Task: estimate the WC result for sodium perrhenate (I41/a) ((001) biaxial strain, ε = +2.4%).
Answer: elastic strain energy 2.228 meV per atom and mean biaxial stress (tension positive) 1.072 GPa

Q: What does r2SCAN give for Cd6TeS3Se2 (Cm) (-0.5% biaxial strain in the (001) plane)?
A: The elastic strain energy is 0.287 meV per atom and the mean biaxial stress (tension positive) is -0.328 GPa.

Task: estimate the PBEsol result for Ga2 In1 O6 Sc1 (P-3m1) ((10-10) in-plane biaxial strain of -3%, no out-of-plane cell relaxation).
Answer: elastic strain energy 29.73 meV per atom and mean biaxial stress (tension positive) -14.53 GPa

Task: estimate the PBE result for SiGe11 (P3m1) (+0.75% uniaxial strain along [11-20]).
Answer: elastic strain energy 0.500 meV per atom and σ (uniaxial, tension positive) 0.902 GPa

Q: What does PBE give for Cd2 Se1 Te1 (P3m1) ((0001) biaxial strain, ε = +1.5%)?
A: The elastic strain energy is 3.203 meV per atom and the mean biaxial stress (tension positive) is 1.020 GPa.

Q: What does PET-OMat-S (machine-learned potential) give for Ba1 O6 Pb1 Sn2 (Amm2) ((100) biaxial strain, ε = -1.5%)?
A: The elastic strain energy is 5.372 meV per atom and the mean biaxial stress (tension positive) is -4.112 GPa.

Task: estimate the PBEsol result for Nb1 Si8 Ti3 (Pmm2) (+1% uniaxial deformation along [100]).
Answer: elastic strain energy 0.890 meV per atom and σ (uniaxial, tension positive) 2.244 GPa

Q: What does PET-OMAD-S (machine-learned potential) give for cobalt monoboride (Pnma) (-1% uniaxial deformation along [100])?
A: The elastic strain energy is 0.718 meV per atom and the σ (uniaxial, tension positive) is -3.109 GPa.

Q: What does TPSS give for B1 scandium nitride ((001) biaxial strain, ε = +1.5%)?
A: The elastic strain energy is 6.362 meV per atom and the mean biaxial stress (tension positive) is 6.381 GPa.

Q: What does PBE give for rock-salt ZnO (Fm-3m) (+1% biaxial strain in the (111) plane)?
A: The elastic strain energy is 1.690 meV per atom and the mean biaxial stress (tension positive) is 2.880 GPa.

Q: What does CHGNet 0.3.0 (machine-learned potential) give for rhombohedral potassium niobate (R3m) (+2% uniaxial deformation along [11-20])?
A: The elastic strain energy is 0.029 meV per atom and the σ (uniaxial, tension positive) is 1.137 GPa.

Task: estimate the PET-MAD-S 1.6 (machine-learned potential) result for Al2 La1 O12 Y5 (Cm) (+2.25% shear, axes [001] and [010]).
Answer: elastic strain energy 1.197 meV per atom and τ_shear 1.267 GPa

Q: What does PET-OMAD-S (machine-learned potential) give for S3 Sr2 Zn1 (Pnma) ((001) biaxial strain, ε = -2.4%)?
A: The elastic strain energy is 8.963 meV per atom and the mean biaxial stress (tension positive) is -2.724 GPa.

Q: What does LDA give for pyrite-type magnesium ditelluride ((111) biaxial strain, ε = +1.5%)?
A: The elastic strain energy is 3.218 meV per atom and the mean biaxial stress (tension positive) is 1.191 GPa.

Q: What does MACE-MPA-0 (machine-learned potential) give for Nb3 S8 Ta1 (P2/m) ((001) biaxial strain, ε = +1.5%) (remark: doubtful: it relaxed to a cell whose proportions differ from the given one's by over 8%)?
A: The elastic strain energy is 3.191 meV per atom and the mean biaxial stress (tension positive) is 1.634 GPa.

Task: estimate the PET-MAD-S 1.6 (machine-learned potential) result for Hf2Ta3C5 (C2/m) (-2% uniaxial strain along [010]).
Answer: elastic strain energy 8.953 meV per atom and σ (uniaxial, tension positive) -12.58 GPa

Q: What does PBE give for rhombohedral aluminum carbide ((0001) in-plane biaxial strain of +3%, no out-of-plane cell relaxation)?
A: The elastic strain energy is 26.08 meV per atom and the mean biaxial stress (tension positive) is 11.18 GPa.

Task: estimate the PET-OMAD-S (machine-learned potential) result for Ge1 O6 Si2 (C222) ((001) biaxial strain, ε = +1%).
Answer: elastic strain energy 1.041 meV per atom and mean biaxial stress (tension positive) 1.134 GPa

Task: estimate the vdW-DF result for alane (Pnnm) (+2% strain along the [100] axis, no transverse cell relaxation).
Answer: elastic strain energy 1.094 meV per atom and σ (uniaxial, tension positive) 1.698 GPa

Task: estimate the PBEsol result for As1 Co1 O3 (R3c) ((0001) in-plane biaxial strain of +3%, no out-of-plane cell relaxation).
Answer: elastic strain energy 18.74 meV per atom, mean biaxial stress (tension positive) 9.140 GPa and density of states N(E) averaged over approximately EF ± 0.2 eV 0.343 states/eV per atom

Task: estimate the rev-vdW-DF2 result for Mo3 Se2 Te6 W1 (P3m1) (+3% uniaxial deformation along [1-100]).
Answer: elastic strain energy 8.116 meV per atom and σ (uniaxial, tension positive) 3.589 GPa

Q: What does PBEsol give for Al6 Co1 Ni1 Ru1 (P-3m1) ((0001) in-plane biaxial strain of +2%, no out-of-plane cell relaxation) (remark: doubtful)?
A: The elastic strain energy is 10.04 meV per atom.

Q: What does PET-MAD-S 1.6 (machine-learned potential) give for La2PdCuSb4 (P-4m2) (-1.5% biaxial strain in the (001) plane)?
A: The elastic strain energy is 3.392 meV per atom and the mean biaxial stress (tension positive) is -1.429 GPa.

Task: estimate the MACE-MPA-0 (machine-learned potential) result for Fe (Im-3m) (+0.8% biaxial strain in the (001) plane).
Answer: elastic strain energy 1.320 meV per atom and mean biaxial stress (tension positive) 2.214 GPa

Q: What does PBE give for Ca3 F8 Pb1 (Cmmm) ((001) biaxial strain, ε = -1.5%)?
A: The elastic strain energy is 2.788 meV per atom and the mean biaxial stress (tension positive) is -1.785 GPa.

Q: What does rigid-ion Morse (force field) give for Mg2 O6 Si1 Ti1 (R3) (-3.6% strain along the [0001] axis, no transverse cell relaxation)?
A: The elastic strain energy is 12.70 meV per atom and the σ (uniaxial, tension positive) is -11.76 GPa.

Q: What does PET-OMat-S (machine-learned potential) give for As5 Ga3 In3 N1 (Pm) (+1.6% uniaxial deformation along [001])?
A: The elastic strain energy is 2.078 meV per atom and the σ (uniaxial, tension positive) is 1.708 GPa.

Task: estimate the PET-OMAD-S (machine-learned potential) result for Al1 Ga3 O6 (Cm) (-3.6% strain along the [010] axis, no transverse cell relaxation).
Answer: elastic strain energy 15.48 meV per atom and σ (uniaxial, tension positive) -13.76 GPa

Q: What does Tersoff (force field) give for Ge7 Si3 (R3m) (+1.5% uniaxial deformation along [0001])?
A: The elastic strain energy is 2.459 meV per atom and the σ (uniaxial, tension positive) is 2.371 GPa.

Q: What does PBEsol give for zinc telluride ((001) biaxial strain, ε = +0.8%)?
A: The elastic strain energy is 0.634 meV per atom and the mean biaxial stress (tension positive) is 0.517 GPa.

Q: What does Stillinger-Weber (force field) give for gallium nitride (-1% uniaxial deformation along [11-20])?
A: The elastic strain energy is 1.010 meV per atom and the σ (uniaxial, tension positive) is -2.802 GPa.

Task: estimate the PBE+D3(BJ) result for Nb1 S8 Ta3 (Pmm2) ((010) biaxial strain, ε = +0.5%).
Answer: elastic strain energy 0.554 meV per atom and mean biaxial stress (tension positive) 1.247 GPa